1. α-GaN, (H(i) + Mn(Ga)) complex, charge +1, Cs symmetry, atom: the defect's H, with 1 N and 1 Mn as neighbours: DFT-r2SCAN N-H-Mn angle 171 °, H···N distance to the nearest acceptor that the N–H bond points toward 2.54 Å, nitrogen–nitrogen distance from the donor to the closest acceptor that its N–H bond points towards 3.39 Å, N-H···N angle to the nearest acceptor that the N-H bond points toward 141 °